DFT results

Compound	System	Theory	Average C–N bond length over 2 bonds to the defect C [Å]
hexagonal boron nitride	V_N–C_B pair, at the measured lattice, charge +1, Cs symmetry	HSE06	1.325